Calculated properties

[DFT (PBEsol)] Zr₄MoCN₄ [Imm2, orthorhombic]: electronic density of states near the Fermi level (within about 0.2 eV) = 0.375 states/eV per atom
[r2SCAN meta-GGA] Ta₅MoSi₂ [P4̄m2, tetragonal]: electronic density of states near the Fermi level (within about 0.2 eV) = 0.835 states/eV per atom
[DFT (PBEsol)] KRhF₆ [R3̄, rhombohedral], under biaxial strain of +2% in the (101̄0) plane, other dimensions fixed: electronic density of states near the Fermi level (within about 0.2 eV) = 0.848 states/eV per atom, near-EF spin polarization = -99.98 %, maximum local spin moment = 1.164 Bohr magnetons, strain energy per atom = 0.135 meV per atom, mean biaxial stress (tension positive) = 0.601 GPa
[HSE06 hybrid DFT] Ba₂Zn₂Sn [C2/c, monoclinic], in the Ba₂Au₂Sn lattice: electronic density of states near the Fermi level (within about 0.2 eV) = 0.572 states/eV per atom
[DFT-LDA] InNi₂Al [P4/mmm, tetragonal]: electronic density of states near the Fermi level (within about 0.2 eV) = 0.424 states/eV per atom, average vF = 6.692 10⁵ m/s
[GFN1-xTB (tight binding)] 1T-niobium disulfide [P3̄m1, trigonal]: electronic density of states near the Fermi level (within about 0.2 eV) = 1.103 states/eV per atom, average vF = 2.091 10⁵ m/s, Hill shear modulus = 32.54 GPa, VRH Young's modulus = 85.95 GPa, ΔE relative to P63/mmc = 19.33 meV per atom, Poisson's ratio (Voigt–Reuss–Hill average) = 0.321
[PBEsol+D3(BJ)+SOC] AgCu₇ [P6̄m2, hexagonal]: electronic density of states near the Fermi level (within about 0.2 eV) = 0.322 states/eV per atom
[TPSS] Cs₂KNiF₆ [Fm3̄m, cubic]: electronic density of states near the Fermi level (within about 0.2 eV) = 0.538 states/eV per atom, near-EF spin polarization = 100 %, maximum local spin moment = 0.834 Bohr magnetons
[rMS-RPBEl] MoCr2Ge [Ama2]: electronic density of states near the Fermi level (within about 0.2 eV) = 0.678 states/eV per atom
[DFT (PBEsol)] K₂NbCl₂Br₄ [C2/m, monoclinic], under 1.5 GPa: electronic density of states near the Fermi level (within about 0.2 eV) = 0.887 states/eV per atom
[DFT (PBEsol)] diindium pentatelluride [C2/m, monoclinic]: electronic density of states near the Fermi level (within about 0.2 eV) = 0.413 states/eV per atom
[r2SCAN meta-GGA] MgCdNi4Ga2 [Cmmm]: electronic density of states near the Fermi level (within about 0.2 eV) = 0.577 states/eV per atom
[DFT (PBEsol)] Sc₂FeCo₃ [R3̄m, rhombohedral], (0001) in-plane biaxial strain of -1.6%: electronic density of states near the Fermi level (within about 0.2 eV) = 1.158 states/eV per atom, near-EF spin polarization = -19.27 %, maximum local spin moment = 1.667 Bohr magnetons, magnetocrystalline anisotropy K per atom (K > 0 for an easy axis) = -0.048 meV per atom, magnetocrystalline anisotropy energy density (positive for an easy axis) = -0.601 MJ/m³, local orbital moment on the most magnetic species = 0.044 Bohr magnetons
[AM05] BaYCu₂Sn₂ [P3̄m1, trigonal]: electronic density of states near the Fermi level (within about 0.2 eV) = 0.452 states/eV per atom
[WC] BaPtSi₃ [I4mm, tetragonal], (001) in-plane biaxial strain of -4.5%: electronic density of states near the Fermi level (within about 0.2 eV) = 0.275 states/eV per atom, strain energy per atom = 49.89 meV per atom, mean biaxial stress (tension positive) = -9.604 GPa
[LAK] Ta₂Ru₄CoNi [P4/mmm, tetragonal]: electronic density of states near the Fermi level (within about 0.2 eV) = 0.908 states/eV per atom
[DFT-LDA] Cu₅Sn [C2/m, monoclinic]: electronic density of states near the Fermi level (within about 0.2 eV) = 0.261 states/eV per atom
[r2SCAN meta-GGA] Mo₄AuGeC₂ [P6̄m2, hexagonal]: electronic density of states near the Fermi level (within about 0.2 eV) = 0.532 states/eV per atom, Hill shear modulus = 75.76 GPa, VRH Young's modulus = 204.5 GPa, elastic stiffness coefficient c11 = 328.6 GPa, elastic stiffness coefficient c12 = 142.4 GPa, elastic stiffness coefficient c13 = 195.1 GPa
[vdW-DF-C09] AgSnSb [P3m1, trigonal], (0001) in-plane biaxial strain of -0.5% (remark: doubtful: it relaxed to a cell whose proportions differ from the given one's by over 8%): electronic density of states near the Fermi level (within about 0.2 eV) = 0.503 states/eV per atom, average vF = 9.063 10⁵ m/s, strain energy per atom = 0.027 meV per atom, mean biaxial stress (tension positive) = -0.227 GPa
[DFT (PBEsol)] Ti₂FeCo [P4/mmm, tetragonal]: electronic density of states near the Fermi level (within about 0.2 eV) = 0.861 states/eV per atom, average vF = 2.757 10⁵ m/s, near-EF spin polarization = 22.24 %, Hill shear modulus = 67.80 GPa, VRH Young's modulus = 181.7 GPa, elastic stiffness coefficient c11 = 310.4 GPa
[vdW-DF-cx] vanadium disulfide [R3m, rhombohedral]: electronic density of states near the Fermi level (within about 0.2 eV) = 0.804 states/eV per atom
[v2-sregTM] CaRuC [P4/nmm, tetragonal], under 1.5 GPa: electronic density of states near the Fermi level (within about 0.2 eV) = 0.458 states/eV per atom
[HSE06 hybrid DFT] Sc₅SeS₄ [Immm, orthorhombic], under uniaxial strain of -1.5% in the [100] direction, other dimensions fixed: electronic density of states near the Fermi level (within about 0.2 eV) = 0.431 states/eV per atom, strain energy per atom = 2.100 meV per atom, axial stress under uniaxial loading (tensile positive) = -2.573 GPa
[r2SCAN meta-GGA] Ti₅Mo [P6/mmm, hexagonal]: electronic density of states near the Fermi level (within about 0.2 eV) = 1.016 states/eV per atom